DFT-r2SCAN gives YTi6Ge4 [#166] a Curie temperature of 258 K, a mean-field transition temperature TMF of 383 K and a ΘCW of 383 K.

DFT-r2SCAN predicts that CaTi4O9 [#85] has a u_rms of Ca along c at 298 K of 0.093 Å, a u_rms of Ca perpendicular to c at 298 K of 0.082 Å, a u_rms of Ti along c at 298 K of 0.092 Å, a u_rms of Ti perpendicular to c at 298 K of 0.064 Å, a u_rms of O along c at 298 K of 0.101 Å and a u_rms of O perpendicular to c at 298 K of 0.089 Å.

r2SCAN with HSE06 band edges gives arsenic substituting for germanium (AsGe) in Sr2GeO4 [#14] a classical barrier for nonradiative hole capture in charge state -1 of 0.35 eV.

r2SCAN with HSE06 band edges gives a tin interstitial (Sn_i) in SnGeO4 [#109] (in the growth that favours it most) (remark: further charges may be stable) a formation energy for EF in the middle of the band gap of -0.47 eV.

DFT-r2SCAN predicts that LaP5O14 [P21/c] (at 300 K) has a frequency below which phonons contribute 50% of κL in 100 nm grains of 75 cm⁻¹.

r2SCAN+rVV10 predicts that C12H16AuNS [#2] has a magnitude of e²qQ/h at the Au site of 1017 MHz and a frequency of the uppermost Au NQR line of 512 MHz.

DFT-HSE06 predicts that tin substituting for arsenic (SnAs) in PtSi3As2 [#1] (site 1a at 0.44 0.69 0.31) has a (0/1-) acceptor level above the valence band of 0.00 eV and a (0/1-) acceptor level below the conduction band of 0.76 eV.

DFT-r2SCAN gives CrPd14Au [#123] a magnitude of e²qQ/h at the Au site of 33.1 MHz and a frequency of the uppermost Au NQR line of 16.6 MHz.

r2SCAN+rVV10 gives AgOCN [#11] a Cv (T = 50 K) of 30.8 J/(mol K), a Cv (T = 100 K) of 46.8 J/(mol K), a Cv (T = 200 K) of 62.8 J/(mol K), a Cv (T = 298 K) of 71.6 J/(mol K), a Cv (T = 600 K) of 84.4 J/(mol K) and a Cv (T = 1000 K) of 91.6 J/(mol K).

r2SCAN + spin-orbit coupling predicts that Rh2Pd2Pt3 [C2/m] has a magneto-crystalline anisotropy energy density K_MCA of 1.14 MJ/m³, a magnetocrystalline energy of 0.37 meV per magnetic atom and a μ₀H_a of 6.9 T.

DFT-r2SCAN gives TiPdPt2 [P4/mmm] a platinum electric field gradient (Vzz) of -11.2 ×10²¹ V/m² and a Pt quadrupolar asymmetry parameter ηQ of 0.45.

DFT-r2SCAN gives MoRhPdPt [#99] a platinum electric field gradient (Vzz) of 4.51 ×10²¹ V/m² and a Pt quadrupolar asymmetry parameter ηQ of 0.00.

r2SCAN+rVV10 with HSE06 band edges predicts that the SrV2O6(100) (Pnma)/GeSb2Te4(0001) (R-3m) interface (remark: this method missed its lab check) has an electron barrier from the substrate into the film of 0.16 eV.

DFT-r2SCAN predicts that PdPt4Ag [P4/mmm] has an elastic stiffness C66 of 29.8 GPa.

r2SCAN+rVV10 predicts that PdSO3 [#11] (at 600 K) has a frequency below which phonons contribute 90% of κL in 100 nm grains of 187 cm⁻¹.

r2SCAN+rVV10 with HSE06 band edges gives Bi2GeO5(110) (Cmc2_1) covered by PdSi(111) (Pnma) (remark: this method failed a lab check: a barrier's change between two metals on one substrate) an n-type Schottky barrier height of 0.42 eV.

r2SCAN + spin-orbit coupling predicts that Ba2Zn2Sb2O [P63/mmc] (remark: The undoped crystal's own electrons and holes change the coefficient by 10 μV/K or more up to 10¹⁹ per cm³ at 900 K, and the second set's often at heavier doping and lower temperature too. Those values hang on the gap, and on giving electrons and holes the same relaxation time. r2SCAN usually makes a gap too narrow. HSE06 gives these bands a gap of 0.85 eV) has an intrinsic S at T = 300 K (DOS scattering model) of 945 μV K⁻¹.

DFT-r2SCAN gives Ba3Sr2Au2 [#12] a magnitude of e²qQ/h at the Au site of 75.0 MHz and a frequency of the uppermost Au NQR line of 40.1 MHz.

r2SCAN + spin-orbit coupling gives VPt2 [#63] a magneto-crystalline anisotropy energy density K_MCA of 0.0023 MJ/m³ and a magnetocrystalline energy of 0.0006 meV per magnetic atom.

r2SCAN+rVV10 gives Sr5As2OSe [#36] an rms vibrational amplitude of O in the a direction at 298 K of 0.092 Å, an rms displacement u_rms of O along [010] at T = 298 K of 0.134 Å, a u_rms of O along c at 298 K of 0.120 Å, an rms vibrational amplitude of Se in the a direction at 298 K of 0.098 Å, an rms displacement u_rms of Se along [010] at T = 298 K of 0.114 Å and a u_rms of Se along c at 298 K of 0.114 Å.

r2SCAN+rVV10 gives NiIn2Se4 [#1] a single-axis rms displacement u_rms (Ni, 0 K) of 0.049 Å, a single-axis rms displacement u_rms (In, 0 K) of 0.043 Å and a single-axis rms displacement u_rms (Se, 0 K) of 0.046 Å.

DFT-r2SCAN gives Li2PaSnSe4 [#10] a Bader volume averaged over Li sites of 4.3 Å^3, a Bader volume averaged over Pa sites of 21.5 Å^3, a Bader volume averaged over Sn sites of 22.9 Å^3 and a Bader volume averaged over Se sites of 36.0 Å^3.

DFT-r2SCAN predicts that Na4Sc3PaSe8 [#166] has an average net Bader charge per Na atom of 0.86 e, an average net Bader charge per Sc atom of 1.78 e, an average net Bader charge per Pa atom of 2.03 e and an average net Bader charge per Se atom of -1.35 e.

r2SCAN+rVV10 with HSE06 band edges predicts that O on Br's site in ZnBr2 [I41/acd] (site 16d at 0 0.25 0.0) has a (1+/0) donor level above the valence band of 0.47 eV and a (1+/0) donor level below the conduction band of 4.04 eV.